Calculated properties

Formula & Space group & Case & Method & Remark & Result \\
\hline
HfV6Ge6 & P6/mmm & (10-11) surface, 3.9 Å film & r²SCAN & - & work function 4.58 eV \\
NaInGe & F-43m & Mg(Na), 1 in 8 & r²SCAN & - & density of states within about 0.4 eV of the Fermi level 0.150 states/eV per atom \\
CoSb2O6 & P-31m & Co(Sb)⁰, 27-atom cell & GGA-PBEsol & not the ground state & net spin moment of the cell 11 μB; largest spin moment on one atom 2.726 μB \\
SrVO3 & P21/m & - & GGA-PBEsol & - & largest spin moment on one atom 0.770 μB \\
Cs2HgClBr3 & Immm & (100) face, 5.4 Å film & HSE & - & surface energy 0.09 J/m² \\
VRu3Ge2 & P4/mmm & - & HSE12 & - & theoretical band gap 0.00 eV \\
NaO3 & Imm2 & (010) face, 8.1 Å film & vdW-DF & doubtful: it includes the strain energy of another functional's geometry & surface energy 0.70 J/m² \\
FeCo4Ge & C2/m & - & SevenNet-l3i5 (machine-learned potential) & - & lowest optical phonon at the zone centre (negative if imaginary) 94.36 cm⁻¹ \\